First-principles data

## Ge2 Si2 Y3 (space group C2/m)
GGA-PBEsol results
Debye characteristic temperature from elastic data: 385.8 K

## B1 Ga2 N2 P1 (100) (space group Imm2), 4.8 Å thick film
HSE results
conduction band minimum below the vacuum level: 4.17 eV

## As2 Cu1 Sb1 (space group I-42d), Ge at the Sb position (Ge_Sb), substitution level 1/8
HSE results
D(E) averaged from about 0.4 eV below to about 0.4 eV above E_F: 0.138 states/eV per atom

## Pt1 S1 Si1, slab model of the (100) surface, ~9 Å thick
MS-B86bl results
calculated electronic band gap: 0.20 eV

## Ag1 Al8 Cu2 Ni3 (space group Pm)
GGA-PBEsol results
D(E) averaged from about 0.4 eV below to about 0.4 eV above E_F: 0.394 states/eV per atom
mixing energy relative to Ag2CuAl4 and Ni2CuAl4 in the R3m structure: 16.72 meV per atom

## Al3 Ga1 N3 P1 (space group Cm), Si at the Al position (Si_Al) (site 3 of 6), substitution level 1/12
PBEsol+D3 results
remark: doubtful: it includes the strain energy of another functional's geometry
ΔE_sub: 1.88 eV

## PtCuAl (space group F-43m)
PET-OMat-S (machine-learned potential) results
G_H: 10.62 GPa
E_VRH: 31.01 GPa
elastic stiffness coefficient c11: 145.6 GPa
elastic stiffness coefficient c12: 123.6 GPa
elastic stiffness coefficient c44: 10.37 GPa
Poisson's ratio (Hill): 0.461

## Hf2 In5 Lu1 (space group Cmmm)
GGA-PBEsol results
polycrystalline longitudinal elastic wave velocity v_l: 3.613 km s⁻¹
transverse wave speed c_T in a polycrystalline solid: 1.931 km s⁻¹
Debye characteristic temperature from elastic data: 229.6 K